Simulation summary

| compound | space group | system | functional | remark | result |
|---|---|---|---|---|---|
| gaseous Ru(NMe2)2⁻ | - | quartet, anion of: bis(dimethylamido)ruthenium | B2GP-PLYP-D3(BJ)//ωB97X-D3(BJ) | a ground state's spin is unsure | E_elec(S = 1/2) − E_elec(S = 3/2) -0.06 eV |
| aqueous [Sb(HO2)3(OH)3]⁻ | - | octahedral, singlet, ligand bound by 3 O, protonated at O ×3; ligand, in any protonation state: peroxide | B3LYP-D4/C-PCM with no outer waters | - | distance from the most positive H to its bonded O atom 0.971 angstrom; zero-point energy 238.5 kJ/mol; number of atoms coordinated to Sb 6 |
| the reaction SiN(C(CH3)(NCH3))(CH3)* → Me-amd* + Si* on Ru(10-15) | - | Me-amd: N,N'-dimethylacetamidinate | harmonic transition-state theory on RPBE//rev-vdW-DF2 | - | lg(k_fwd/s⁻¹) at 200 °C 6.3; lg(k_fwd/s⁻¹) at 300 °C 7.4; lg(k_fwd/s⁻¹) at 400 °C 8.2; lg(k_rev/s⁻¹) at 300 °C, site-normalised, unit coverages 5.2 |
| unsupported 5-cation-layer ZrO₂ (111) slab cleaved from the cubic Fm-3m phase | - | H₂O uptake: 4 per 45 Å² per face | r²SCAN+rVV10 | not checked against measurements; the film left that phase as it relaxed, and what it became depends on the search | layer-averaged cation Bader charge (cation layer 1 from the surface, mean of top and bottom) 2.69 e; layer-averaged cation Bader charge (cation layer 2 from the surface, mean of top and bottom) 2.69 e; layer-averaged cation Bader charge (cation layer 3 from the surface, mean of top and bottom) 2.69 e |
| amorphous Al2O3 with 7.2 OH per nm² | - | reaction Ru(tmm)(CO)3 → Ru(tmm)(CO)2* + CO (Ru(tmm)(CO)3 = tricarbonyl(trimethylenemethane)ruthenium) at a full inhibitor layer of ethanol (bound by EtOH + OH* → C2H5O* + H2O; 5.4 per nm²), less one molecule per cell,, 1.11 nm² cell | r²SCAN+rVV10 | not checked against measurements; a product has no bond to the surface, and might desorb; one patch of a glass that a learned potential made; the slab has a lower form | energy of the adsorbed products relative to the separated reactants 1.83 eV; ΔEr for non-interacting reactants going to non-interacting products 1.84 eV |
| an O vacancy near the interface of Al2O3 on GaN(0001) | - | 4.8 Å into the amorphous Al2O3 from interface 1, the Ga face, (0001), of GaN against Al2O3, at a site bonded to 3 Al | HSE06 hybrid DFT | one site in one model | net spin polarization N↑ − N↓ in charge state 0 0.00 μ_B; closest Al–Al distance across the vacancy at charge 0 2.65 angstrom |
| gas-phase reaction Si(tBu)F3 → SiHF3 + Me2C=CH2 | - | - | r²SCAN-D4//PBE0-D3(BJ) | not checked against measurements | ΔH‡ (298 K), one step 322.6 kJ/mol |
| gas-phase dissociation CuH(hfac) → Cu(hfac) + H | - | hfac: hexafluoroacetylacetonato | r²SCAN-D4//ωB97X-D3(BJ) | not checked against measurements; the double hybrid and the other functionals disagree | ΔE_diss(0 K) 2.11 eV |
| CH₃CCHCCH on the Co/Si-terminated (100) surface of CoSi | - | - | RPBE//rev-vdW-DF2 | the same calculation in rev-vdW-DF2 missed its lab check | reaction energy of formation from gaseous CH₄ and gaseous H₂ 6.30 eV |
| (Al, Ta) co-doped rutile TiO₂ with 1 Al and 1 Ta on Ti sites in 8 formula units | - | lowest-energy configuration found, (110) film epitaxially strained to SnO₂, space group P1, axes of the ideal rutile cell with a ≤ b | DFT (PBEsol) | the same calculation in r2SCAN+rVV10 missed its lab check; functionals give different space groups; for one orientation of the dopants; the cell is polar, so this may be a frozen ferroelectric's response; r2SCAN+rVV10 missed a lab check of how strain shifts anatase's soft mode; undoped rutile TiO2 comes out much too soft | wavenumber of the soft transverse optical phonon polarised along a 23 1/cm; soft-mode frequency along the b axis 23 1/cm; soft TO mode frequency for E ∥ c 23 1/cm; Δε_soft/ε_ion along a 0.11; b-axis soft-mode contribution normalized to the b-axis ionic dielectric constant 0.11; c-axis soft-mode contribution normalized to the c-axis ionic dielectric constant 0.11 |
| tetragonal intermetallic Al₄Ca | I4/mmm, No. 139 | Al-on-Ca antisite (Al_Ca) | r²SCAN + defect scattering theory | not checked against measurements | direction-averaged residual resistivity per atomic percent in the dilute limit 8.93 μΩ cm per at.%; Δρ0,a/c in the dilute limit 3.69 μΩ cm per at.%; specific residual resistivity along the c axis (dilute limit) 19.4 μΩ cm per at.% |
| cubic intermetallic Al₃Sc | Pm3̄m, No. 221 | O atoms dispersed at random in the lattice interstices, c = 12.0/100 per lattice site | r²SCAN on PBEsol geometries | - | approximate percentage of the projected density of states at EF on Sc atoms 65 %; approximate percentage of the projected density of states at EF on Al atoms 29 %; approximate percentage of the projected density of states at EF on O atoms 6 % |
| amorphous gallium zinc oxide with an atomic Ga:Zn ratio of 1:5 | - | Zn atom (neighbours O at 1.89, 1.91 and 1.92 Å; H at 1.83 Å; nearest metal Zn at 2.69 Å; 1.83 Å from the defect) at interstitial H (charge 0; as H on metal; nearest metals Zn at 1.8 Å, Zn at 1.8 Å, Zn at 2.6 Å, Zn at 2.7 Å and Zn at 3.1 Å) | LAK on r²SCAN geometries | a learned potential made the glass; the structure isn't a minimum in HSE06; the isotropic part lacks core polarization; this form is never the stable one in HSE06 | isotropic ⁶⁷Zn hyperfine coupling constant -32.4 MHz; principal value of A(⁶⁷Zn) with the smallest magnitude -19.3 MHz; intermediate-magnitude principal component of the zinc-67 hyperfine interaction -36.6 MHz; largest-magnitude principal component of the zinc-67 hyperfine interaction -41.4 MHz |
| a free-standing (010) film of 4 cation layers cut from brookite (Pbca) TiO2 | - | indexed on a 9.2 × 5.4 × 5.1 Å cell, bare | HSE06 on r²SCAN+rVV10 geometries | not checked against measurements; the k-mesh can miss a band edge | IP (average of both sides) 8.44 eV; E_vac − E_CBM averaged over both faces 3.91 eV; calculated bandgap (counting any surface states) 4.53 eV |
| amorphous In-Zn oxide (In:Zn = 1:3) | - | O atom (bonded to 2 In and 2 Zn; 3.05 Å from the defect) (the higher in coupling of 2 such) at an O vacancy holding one H (charge +1; as H on metal; the missing O was bonded to 1 In and 3 Zn; nearest metals Zn at 2.0 Å, Zn at 2.0 Å, In at 2.4 Å, Zn at 2.4 Å and Zn at 3.2 Å) | LAK on r²SCAN geometries | such values missed their lab check; a learned potential made the glass | electric quadrupole coupling constant C_Q of the O-17 nucleus 1.52 MHz |
| diamond-cubic Ge | - | interstitial Ni atom (Niᵢ), at the lowest point of the migration energy curve | HSE06 hybrid DFT | the same calculation in r2SCAN missed its lab check | Ω_rel at q = 0 6.8 Å^3 |
| electron-impact fragmentation of CH₃CCl₃ gas into the cation CH₃CCl₂⁺ and the atomic anion Cl⁻ | - | parent molecule: 1,1,1-trichloroethane | CCSD(T)//ωB97X-D3(BJ) | not checked against measurements | thermodynamic threshold energy at 0 K 7.29 eV |
| additional Ga atom dissolved in a-SiC:H (42% H) | - | ensemble mean over amorphous models, lowest-energy site in each | PBEsol on r²SCAN geometries | not checked against measurements; the glass is a bond-switching model | (+/0) charge transition level above the VBM 1.18 eV |
| hydrogenated amorphous silicon carbonitride (SiCN:H) with 39% H (modelled as Si36N22C28H54) | - | reaction Si-C + HBr → Si-Br + H-C of one molecule with one Si-C bond, at one 1.89 Å bond picked as typical, with the attacked Si bonded to 3 N and 1 C, and the leaving C to 2 H and 2 Si at angles of 107°, 110° and 115° to the bond | PBE0-D3(BJ) on r²SCAN+rVV10 geometries | the glass is a bond-switching model | calculated zone-center band gap of the bare supercell before adding the molecule 5.46 eV |
| the reaction BH2OC(CF3)(CHC(CF3)(O))* → hfac* + BH2* on Rh(111) | - | hfac: hexafluoroacetylacetonate | RPBE//rev-vdW-DF2 | a bond is so stretched that an adsorbate may be little more than its pieces; the barrier may be far too high, as the path may not begin at the reactant's lowest pose | activation energy from the adsorbed reactant 0.78 eV |
| reaction TiCpCl3* → Ti(cyclo[CCHCHCHCH])Cl3* + H* on Al-terminated Al3Ti(110) | - | - | harmonic transition-state theory on optB88-vdW//rev-vdW-DF2 | the same calculation in rev-vdW-DF2 missed its lab check on barriers | lg(k_fwd/s⁻¹) at 200 °C 2.2; lg(k_fwd/s⁻¹) at 300 °C 4.0; lg(k_fwd/s⁻¹) at 400 °C 5.3; lg(k_rev/s⁻¹) at 300 °C, site-normalised, unit coverages 0.8; log10 of the reactive sticking probability at 300 °C -3.9 |
| amorphous InGaZnO₄ | - | O atom (bonded to 1 In, 1 Ga and 1 Zn; 2.86 Å from the defect) at interstitial H (charge -1; as H on metal; nearest metals Zn at 1.7 Å, Ga at 1.7 Å, Zn at 2.7 Å, Ga at 3.2 Å and Ga at 3.2 Å) | LAK on r²SCAN geometries | such values missed their lab check; a learned potential made the glass; usually not the lowest form at this charge | electric quadrupole coupling constant C_Q of the O-17 nucleus 4.34 MHz |
| O interstitial in 1:1:2 (In:Ga:Zn) amorphous In-Ga-Zn oxide | - | at a site where it rests at charge 0 as a peroxide ion, with O bonded to Ga at 1.89 Å, Ga at 1.97 Å, and O bonded to Zn at 2.10 Å, In at 2.14 Å, Fermi level at the conduction band minimum, against ½O2 | DD-PBE0 | a learned potential made the glass; not checked against measurements, and a related check on crystals missed; one site in one model | E_f (q = 0) 1.07 eV |
| a-Ta₂O₅ (4.7 OH/nm²) | - | reaction C4H10O3P* + H2O → BuPO3H2 + OH* at a full inhibitor layer of butylphosphonic acid (bound by BuPO3H2 + OH* → PC4H10O3* + H2O; 4.7 per nm²), 1.27 nm² supercell, gas pressure 10 Pa | transition-state theory on ωB97M-V//r²SCAN+rVV10 | r2SCAN+rVV10 missed its lab check on layers' densities and losses; a higher saddle may lie on the way; no saddle was found; one patch of a glass that a learned potential made; the barrier from the intact adsorbed state is unknown; the loss may only thin the layer; the reference surface relaxed to a lower form; the slab has a lower form | log10(net TOF / s⁻¹) at 150 °C, without competing reactions -10.1; log10(net TOF / s⁻¹) at 250 °C, without competing reactions -6.4; log10(net TOF / s⁻¹) at 350 °C, without competing reactions -3.8; log10(net TOF / s⁻¹) at 450 °C, without competing reactions -2.0 |
| reaction NbCp(CO)* → Nb(Cp)* + CO* on Si-terminated NbSi2(10-12) | - | - | harmonic transition-state theory on RPBE//rev-vdW-DF2 | no saddle, as the path falls straight to the products | lg(k_rev/s⁻¹) at 300 °C, site-normalised, unit coverages 4.3 |
| shorted capacitor of wurtzite Al0.67Sc0.33N (0001) on Pt(111) and under Ti-ended TiN(111) | - | 8 cation planes thick, ordered alloy with zigzag chains of the rarer cation, fcc Pt and rock-salt TiN strained to fit the film, abrupt single-domain model | PBEsol on r²SCAN+rVV10 geometries | not checked against measurements; the top electrode is strained by up to 5.6% | ferroelectric modulation of the two-interface mean electron barrier (P↑ minus P↓) 0.27 eV; energy difference between polarization states (up minus down) 2.94 J/m2 |
| hydrogen abstraction from H₂O₂* by acac*, yielding OOH* and Hacac*, on Ir(111) | - | Hacac: acetylacetone (enol), acac: acetylacetonate | RPBE//rev-vdW-DF2 | a lower minimum lies just before the saddle; the top lies below the separated reactants or products | energy barrier measured from the isolated adsorbed reactants 0.10 eV |
| the reaction CH2NH* → CHNH* + H* on Sc/Si-terminated ScSi(010) (axes c < a < b) | - | - | r²SCAN+rVV10//rev-vdW-DF2 | the same calculation in rev-vdW-DF2 missed its lab check | activation energy from the adsorbed reactant 0.80 eV; transition-state energy referenced to the vapour-phase reactant -1.08 eV |
| the gas-phase ion-pair formation e⁻ + AlMe(OH2) → Al(OH2)⁺ + CH3⁻ + e⁻ | - | - | B2GP-PLYP-D3(BJ)//ωB97X-D3(BJ) | not checked against measurements | thermodynamic threshold energy at 0 K 7.98 eV |
| cubic intermetallic NiAl | Pm3̄m, No. 221 | Al-site Mg (Mg_Al) | r2SCAN meta-GGA | not checked against measurements | defect formation energy relative to the lowest-energy Mg site at the Ni-rich limit where a native defect becomes spontaneous 0.00 eV; defect formation energy relative to the lowest-energy Mg site at the Al-rich limit where a native defect becomes spontaneous 0.00 eV; ΔEf relative to the most stable Mg site (midpoint chemical potentials) 0.00 eV |
| rearranged form of α-cristobalite SiO2(101) with NH2 | - | recoil ejection of O from the surface, single trajectory, O bonded to 2 Si atoms of the slab and 2.29 Å lower than the highest atom, given 12.33 eV of kinetic energy along the outward normal, 1.63 nm² supercell, T = 0 K | r²SCAN molecular dynamics | - | normal translational energy En of O at time 4.52 fs 10.54 eV; normal translational energy En of O at time 9.71 fs 6.84 eV; normal translational energy En of O at time 15.21 fs 3.98 eV; normal translational energy En of O at time 23.78 fs 2.53 eV; normal translational energy En of O at time 34.28 fs 1.80 eV; normal translational energy En of O at time 44.78 fs 1.46 eV |
| diamond cubic Si | - | complex formed by substitutional N and a Si vacancy (N_Si–v_Si), charge 0, spin 1/2, about Cs symmetry, nucleus: Si with 3 Si at 2.36 to 2.48 Å, 3.65 Å from the atom with the most spin, mean of 2 alike | DD-PBE0 on HSE06 geometries | - | ∫(ρ↑ − ρ↓) dV over the atom's Voronoi cell 0.033 electrons |